First-principles data

gas-phase protolysis MoH2Cp2 + (CH3)3CNH2 → MoH((CH3)3CNH)Cp2 + H2 by ωB97X-D3(BJ) => entropy change of the reaction at 298 K and 1 bar -57.5 J/(mol K), ΣZPE(products) − ΣZPE(reactants) -20.4 kJ/mol
MoBr4 + SiH2Cl2 → MoHBr3 + SiHBrCl2 (gas-phase ligand exchange) by ωB97X-D3(BJ) => entropy change of the reaction at 298 K and 1 bar 24.0 J/(mol K), ΣZPE(products) − ΣZPE(reactants) -2.8 kJ/mol
BHBr2 + SiH4 → BH2Br + SiH3Br (gas-phase ligand exchange) by ωB97X-D3(BJ) => entropy change of the reaction at 298 K and 1 bar 12.5 J/(mol K), ΣZPE(products) − ΣZPE(reactants) 3.5 kJ/mol
gas-phase insertion pathway from MoO2Br2 + SiHCl to MoO2(SiHBrCl)Br by ωB97X-D3(BJ) (remark: a species has a lower, rearranged form) => entropy change of the reaction at 298 K and 1 bar -157.7 J/(mol K), ΣZPE(products) − ΣZPE(reactants) 9.3 kJ/mol
silyl-transfer reaction VOCl3 + Si2Cl6 → VO(SiCl3)Cl2 + SiCl4 in the gas phase by ωB97X-D3(BJ) (remark: a species has a lower, rearranged form) => entropy change of the reaction at 298 K and 1 bar 5.1 J/(mol K), ΣZPE(products) − ΣZPE(reactants) -0.8 kJ/mol
gas-phase abstraction Zr(N(CH3)2)4 + H → Zr(CH3NCH2)(N(CH3)2)3 + H2 by ωB97X-D3(BJ) => entropy change of the reaction at 298 K and 1 bar 17.7 J/(mol K), ΣZPE(products) − ΣZPE(reactants) -6.5 kJ/mol
gas-phase protonolysis RuOF4 + (CH3)2NNH2 → RuO(CH3N(CH3)NH)F3 + HF by ωB97X-D3(BJ) (remark: spin-contaminated) => entropy change of the reaction at 298 K and 1 bar -7.6 J/(mol K), ΣZPE(products) − ΣZPE(reactants) -9.6 kJ/mol
gas-phase reaction WF6 + SiH3OH → W(OSiH3)F5 + HF, second reactant: a molecular model of a lone silanol, in its smallest model; surface modeled: silica by ωB97X-D3(BJ) => entropy change of the reaction at 298 K and 1 bar -2.5 J/(mol K)
the gas-phase insertion WBr5 + SiF2 → W(SiBrF2)Br4 by ωB97X-D3(BJ) (remark: an atom bridges the metal and another atom in the product) => entropy change of the reaction at 298 K and 1 bar -180.6 J/(mol K), ΣZPE(products) − ΣZPE(reactants) 7.9 kJ/mol
gas-phase ligand exchange MoH2Cp2 + Al(N(CH3)2)3 → MoH(N(CH3)2)Cp2 + AlH(N(CH3)2)2 by ωB97X-D3(BJ) => entropy change of the reaction at 298 K and 1 bar 15.4 J/(mol K), ΣZPE(products) − ΣZPE(reactants) -3.6 kJ/mol
reaction of MoCl4 with PH3 to form Mo(PH2)Cl3 and HCl in the gas phase by ωB97X-D3(BJ) => entropy change of the reaction at 298 K and 1 bar 14.4 J/(mol K), ΣZPE(products) − ΣZPE(reactants) -3.4 kJ/mol
protonolysis reaction AlH(CH3)2 + HN(CH3)2 → Al(N(CH3)2)(CH3)2 + H2 in the gas phase by ωB97X-D3(BJ) => entropy change of the reaction at 298 K and 1 bar -58.0 J/(mol K), ΣZPE(products) − ΣZPE(reactants) -15.6 kJ/mol
SiH2(CH3)2 + BH3 → SiH3CH3 + BH2CH3 (gas-phase ligand exchange) by ωB97X-D3(BJ) => entropy change of the reaction at 298 K and 1 bar 18.0 J/(mol K), ΣZPE(products) − ΣZPE(reactants) 1.1 kJ/mol
gas-phase abstraction Ru(acac)2(CO)2 + OH → Ru(CH3C(O)CHC(CH2)O)(acac)(CO)2 + H2O, acac: acetylacetonate by ωB97X-D3(BJ) => entropy change of the reaction at 298 K and 1 bar 7.3 J/(mol K), ΣZPE(products) − ΣZPE(reactants) -1.4 kJ/mol
the gas-phase protolysis Ta(CH3O)5 + HCOOH → Ta(CH3O)4(HCOO) + CH3OH by ωB97X-D3(BJ) => entropy change of the reaction at 298 K and 1 bar -18.9 J/(mol K), ΣZPE(products) − ΣZPE(reactants) 0.5 kJ/mol
the gas-phase protolysis GeCl3NH2 + NH3 → GeCl2(NH2)2 + HCl by ωB97X-D3(BJ) => entropy change of the reaction at 298 K and 1 bar -7.5 J/(mol K), ΣZPE(products) − ΣZPE(reactants) -6.5 kJ/mol
gas-phase reaction RuCp2 + SiCl(OSiH3)3 → RuCpCl + Si(OSiH3)3(cyclo[CHCHCHCHCH]), second reactant: a molecular model of a chloride; surface modeled: silica by ωB97X-D3(BJ) => entropy change of the reaction at 298 K and 1 bar 44.9 J/(mol K)
the gas-phase reaction CH3CH2OH + SiCl(OSiH3)3 → HCl + Si(OSiH3)3(OCH2CH3), second reactant: a molecular model of a chloride; surface modeled: silica by ωB97X-D3(BJ) => entropy change of the reaction at 298 K and 1 bar -34.3 J/(mol K)
the gas-phase reaction MoCp2 + Si(OOH)(OSiH3)3 → MoH(OOSi(OSiH3)3)Cp2, second reactant: a molecular model of a hydroperoxide; surface modeled: silica by ωB97X-D3(BJ) => entropy change of the reaction at 298 K and 1 bar -237.1 J/(mol K), ΣZPE(products) − ΣZPE(reactants) 7.9 kJ/mol
gas-phase reaction WCl5 + SiH3OH → W(OSiH3)Cl4 + HCl, second reactant: a molecular model of a lone silanol, in its smallest model; surface modeled: silica by ωB97X-D3(BJ) => entropy change of the reaction at 298 K and 1 bar -14.2 J/(mol K), ΣZPE(products) − ΣZPE(reactants) -7.3 kJ/mol
gas-phase ligand exchange Cp2WH2 + TiCl4 → Cp2W(H)Cl + TiHCl3 by ωB97X-D3(BJ) => entropy change of the reaction at 298 K and 1 bar 18.2 J/(mol K), ΣZPE(products) − ΣZPE(reactants) -2.4 kJ/mol
WH2Br3 + AlH3 → WH3Br2 + AlH2Br (gas-phase ligand exchange) by ωB97X-D3(BJ) => entropy change of the reaction at 298 K and 1 bar 11.0 J/(mol K), ΣZPE(products) − ΣZPE(reactants) 5.4 kJ/mol
oxidative addition reaction Ni(PF3)3 + CH3CH2I → Ni(C2H5)I(PF3)3 in the gas phase by ωB97X-D3(BJ) (remark: the path may end in a higher isomer of the product) => entropy change of the reaction at 298 K and 1 bar -197.6 J/(mol K), ΣZPE(products) − ΣZPE(reactants) 5.6 kJ/mol
gas-phase reaction MoO2Br2 + SiH3NHSiH3 → MoO2(N(SiH3)2)Br + HBr, second reactant: a molecular model of an imide bridge; surface modeled: silicon nitride by ωB97X-D3(BJ) => entropy change of the reaction at 298 K and 1 bar -19.7 J/(mol K)
TiH3F + AlH3 → TiH4 + AlH2F (gas-phase ligand exchange) by ωB97X-D3(BJ) => entropy change of the reaction at 298 K and 1 bar 0.2 J/(mol K), ΣZPE(products) − ΣZPE(reactants) -1.7 kJ/mol
gas-phase protonolysis MoO2I2 + CH3CH(CH3)OH → MoO2(CH3CH(CH3)O)I + HI by ωB97X-D3(BJ) => entropy change of the reaction at 298 K and 1 bar -26.8 J/(mol K), ΣZPE(products) − ΣZPE(reactants) -12.4 kJ/mol
the gas-phase protolysis SiCl(CH3)3 + CH3C(O)OH → SiCl(CH3)2(OC(CH3)(O)) + CH4 by ωB97X-D3(BJ) => entropy change of the reaction at 298 K and 1 bar -26.4 J/(mol K), ΣZPE(products) − ΣZPE(reactants) -3.9 kJ/mol
gas-phase insertion pathway from RuOF4 + SiF2 to RuO(SiF3)F3 by ωB97X-D3(BJ) (remark: a species has a lower, rearranged form) => entropy change of the reaction at 298 K and 1 bar -153.5 J/(mol K), ΣZPE(products) − ΣZPE(reactants) 7.2 kJ/mol
reaction of Pt(CH3)2(CO)2 with N2H4 to form Pt(NH2NH)(CH3)(CO)2 and CH4 in the gas phase by ωB97X-D3(BJ) => entropy change of the reaction at 298 K and 1 bar -27.2 J/(mol K), ΣZPE(products) − ΣZPE(reactants) -4.3 kJ/mol
addition channel of the gas-phase MoOCl4 + HF reaction leading to Mo(OH)Cl4F by ωB97X-D3(BJ) => entropy change of the reaction at 298 K and 1 bar -129.0 J/(mol K), ΣZPE(products) − ΣZPE(reactants) 7.8 kJ/mol
SiCl3 + GeH3Cl abstraction channel of the gas-phase SiCl4 + GeH3 reaction by ωB97X-D3(BJ) => entropy change of the reaction at 298 K and 1 bar 22.6 J/(mol K), ΣZPE(products) − ΣZPE(reactants) 5.8 kJ/mol
the gas-phase addition WO2Cl2 + HF → WO(OH)Cl2F by ωB97X-D3(BJ) => entropy change of the reaction at 298 K and 1 bar -135.3 J/(mol K), ΣZPE(products) − ΣZPE(reactants) 8.5 kJ/mol